Simulation summary

compound & space group & case & functional & remark & result \\
\hline
ordered WGe$_{0.5}$Si$_{1.5}$ & #65 & - & r2SCAN & - & E$_{form}$ -0.18 eV/atom \\
CuSr$_2$O$_2$I$_2$ & - & two-dimensional (2D) nanosheet, -1% in-plane biaxial strain & PBE & doubtful & mean density of states in a window of roughly ±0.2 eV centred on E$_F$ 0.132 states/eV per atom; avg. in-plane σ$_{2D}$ (tension > 0) -1.419 N/m \\
Co$_7$Mo$_3$Ta$_3$ & #160 & - & r2SCAN & - & E$_{form}$ -0.04 eV/atom \\
CuAgCd & #74 & - & PET-MAD-S 1.6 (machine-learned potential) & - & volume per atom 16.7 Å³/atom \\